Simulation summary

Q: What does GGA-PBE give for Ge1 Ni1 Pt1 Si1 (Pm)?
A: The density of states within about 0.2 eV of the Fermi energy is 0.363 states/eV per atom.

Task: estimate the revPBE result for Al1 S4 Ta1 (Cmmm) (+1% strain applied along the [100] axis).
Answer: density of states within about 0.2 eV of the Fermi energy 0.159 states/eV per atom

Task: estimate the GGA-PBE result for Ru (Fm-3m).
Answer: density of states within about 0.2 eV of the Fermi energy 1.114 states/eV per atom, average Fermi velocity 6.635 10⁵ m/s, shear modulus (VRH average) 186.8 GPa, E_Hill 465.6 GPa, C11 471.1 GPa and C12 223.4 GPa
In the lab, Ru (P63/mmc) shows a shear modulus of 172 GPa and a Young's modulus of 410 GPa (polycrystal, as cast).

Task: estimate the AM05 result for Ge1 Ni4 Sn1 (P-6m2) (at a pressure of 2.5 GPa).
Answer: density of states within about 0.2 eV of the Fermi energy 0.619 states/eV per atom

Task: estimate the GGA-PBEsol result for Si1 Ti1 (Cmmm).
Answer: density of states within about 0.2 eV of the Fermi energy 0.541 states/eV per atom and average Fermi velocity 4.393 10⁵ m/s

Q: What does GGA-PBE give for Ga1 Ge2 Sb1 Te5 (P3m1) ((0001) plane strained biaxially by -1.6%)?
A: The density of states within about 0.2 eV of the Fermi energy is 0.321 states/eV per atom.

Task: estimate the revTPSS result for Ni2 Se1 Te1 (P-6m2) (using the Cu2TeSe cell parameters).
Answer: density of states within about 0.2 eV of the Fermi energy 0.763 states/eV per atom and average Fermi velocity 3.675 10⁵ m/s

Task: estimate the r²SCAN result for A15 Mo3Si.
Answer: density of states within about 0.2 eV of the Fermi energy 0.402 states/eV per atom

Q: What does GGA-PBEsol give for Fe1 Ge4 Mn1 (I422) ((100) plane strained biaxially by +2%)?
A: The density of states within about 0.2 eV of the Fermi energy is 0.572 states/eV per atom, the electron spin polarization in an energy window around EF is -26.82 %, the highest spin moment of any atom is 1.448 μ_B, the strain energy is 11.13 meV atom⁻¹ and the average in-plane stress (tensile positive) is 6.199 GPa.

Task: estimate the GGA-PBEsol result for Dy2 Ir1 Ni1 (Fm-3m) (+1.5% strain applied along the [001] axis) (remark: doubtful: the cells may be in different spin or electronic states, so their differences needn't come from the stated change).
Answer: density of states within about 0.2 eV of the Fermi energy 3.200 states/eV per atom, average Fermi velocity 1.057 10⁵ m/s, electron spin polarization in an energy window around EF -85.55 %, strain energy -29.59 meV atom⁻¹ and uniaxial normal stress (compression negative) 0.622 GPa

Q: What does GFN1-xTB (tight binding) give for Nb1 Se4 W1 (P-6m2) (under biaxial strain of -3.6% in the (0001) plane, other dimensions fixed)?
A: The density of states within about 0.2 eV of the Fermi energy is 0.797 states/eV per atom, the strain energy is 23.78 meV atom⁻¹ and the average in-plane stress (tensile positive) is -6.143 GPa.

Task: estimate the r²SCAN result for HfZrSiGe (Pm).
Answer: density of states within about 0.2 eV of the Fermi energy 0.291 states/eV per atom

Task: estimate the PBE+D4 result for Bi1 O2 Sb1 Te2 (Cmmm) (at a pressure of 6 GPa).
Answer: density of states within about 0.2 eV of the Fermi energy 0.325 states/eV per atom

Q: What does GGA-PBEsol give for Fe (Fm-3m) (remark: doubtful)?
A: The density of states within about 0.2 eV of the Fermi energy is 1.626 states/eV per atom, the average Fermi velocity is 3.751 10⁵ m/s, the shear modulus (VRH average) is 191.9 GPa, the E_Hill is 479.9 GPa, the C11 is 473.3 GPa and the C12 is 243.4 GPa.
In the lab, Fe (Im-3m) shows a Young's modulus of 210 GPa (99% Fe). In the lab, Fe (α, Im-3m) shows a shear modulus of 82 GPa (293 K).

Task: estimate the r²SCAN result for Al1 P1 Sr1 (P4/nmm) (using the SrSnP cell parameters).
Answer: density of states within about 0.2 eV of the Fermi energy 0.192 states/eV per atom

Q: What does GGA-PBEsol give for HfTiVN3 (I4mm) (-1% biaxial strain in the (001) plane)?
A: The density of states within about 0.2 eV of the Fermi energy is 0.482 states/eV per atom, the strain energy is 4.706 meV atom⁻¹ and the average in-plane stress (tensile positive) is -7.731 GPa.

Q: What does GGA-PBE give for N5 Ta4 V1 (P-6m2)?
A: The density of states within about 0.2 eV of the Fermi energy is 0.066 states/eV per atom.

Q: What does rev-vdW-DF2 give for NbReS2Se2 (P-6m2) (+2% uniaxial strain along [1-100])?
A: The density of states within about 0.2 eV of the Fermi energy is 0.738 states/eV per atom, the strain energy is 2.500 meV atom⁻¹ and the uniaxial normal stress (compression negative) is 1.929 GPa.

Q: What does WC give for Co2 Ni1 Pd1 Pt2 (C2/m) ((001) plane strained biaxially by -0.5%)?
A: The density of states within about 0.2 eV of the Fermi energy is 1.094 states/eV per atom, the electron spin polarization in an energy window around EF is -58.03 % and the highest spin moment of any atom is 1.961 μ_B.

Q: What does GGA-PBE give for C1 Mn2 Re1 Sn1 (P4/mmm)?
A: The density of states within about 0.2 eV of the Fermi energy is 0.568 states/eV per atom, the electron spin polarization in an energy window around EF is -24.12 % and the highest spin moment of any atom is 1.374 μ_B.

Task: estimate the GGA-PBE result for alpha-Ta.
Answer: density of states within about 0.2 eV of the Fermi energy 1.352 states/eV per atom, average Fermi velocity 5.884 10⁵ m/s, shear modulus (VRH average) 65.40 GPa, E_Hill 176.5 GPa, C11 263.9 GPa and C12 160.6 GPa
As measured, it has a shear modulus of 69.04 GPa (averaged experimental value referred to 0 K), a Young's modulus of 180 GPa (bcc), a C11 of 260.9 GPa (single crystal, 300 K, adiabatic) and a C12 of 161 GPa (bcc, single crystal, 298 K).

Task: estimate the LAK result for Sr2FeNbO6 (P4/mmm).
Answer: density of states within about 0.2 eV of the Fermi energy 0.099 states/eV per atom, electron spin polarization in an energy window around EF -36.17 % and highest spin moment of any atom 4.138 μ_B

Task: estimate the GGA-PBE result for a two-dimensional structure of Nb2 S8 Ta1 V1 (+2.4% in-plane biaxial strain).
Answer: density of states within about 0.2 eV of the Fermi energy 0.560 states/eV per atom, electron spin polarization in an energy window around EF 31.51 %, highest spin moment of any atom 1.485 μ_B, strain energy 9.928 meV atom⁻¹ and mean normal membrane stress (tension positive) 2.035 N/m

Q: What does GGA-PBEsol give for Ba2 Ni1 Se6 W1 (Fm-3m)?
A: The density of states within about 0.2 eV of the Fermi energy is 0.695 states/eV per atom.

Task: estimate the GGA-PBEsol result for Ag3 Ni3 Sn2 (Pm) (-0.8% strain applied along the [100] axis).
Answer: density of states within about 0.2 eV of the Fermi energy 0.479 states/eV per atom, strain energy 0.273 meV atom⁻¹ and uniaxial normal stress (compression negative) -0.576 GPa

Q: What does GGA-PBE give for orthorhombic PtSi ((100) plane strained biaxially by +1%)?
A: The density of states within about 0.2 eV of the Fermi energy is 0.226 states/eV per atom.

Q: What does revTPSS give for Sc2FeAlO6 (P4/mmm) (at 12 GPa)?
A: The density of states within about 0.2 eV of the Fermi energy is 0.272 states/eV per atom, the electron spin polarization in an energy window around EF is -86.63 % and the highest spin moment of any atom is 0.968 μ_B.

Task: estimate the r2SCAN+SOC result for Se2 Ta1 Te2 Zr1 (P2/m).
Answer: density of states within about 0.2 eV of the Fermi energy 0.476 states/eV per atom

Q: What does r²SCAN give for C4 Mo1 Nb1 W2 (Pmm2) (at a pressure of 5 GPa)?
A: The density of states within about 0.2 eV of the Fermi energy is 0.340 states/eV per atom.

Task: estimate the r²SCAN result for C1 N1 Nb1 Ta1 (Cm) (-2.4% strain applied along the [100] axis).
Answer: density of states within about 0.2 eV of the Fermi energy 0.497 states/eV per atom and average Fermi velocity 3.528 10⁵ m/s

Task: estimate the vdW-DF2 result for a two-dimensional structure of Ge1 S4 Sb2 (using the GeSb2Se4 cell parameters) (remark: doubtful).
Answer: density of states within about 0.2 eV of the Fermi energy 0.178 states/eV per atom

Q: What does rSCAN give for N3 Nb1 Ti2 (P-3m1)?
A: The density of states within about 0.2 eV of the Fermi energy is 0.464 states/eV per atom.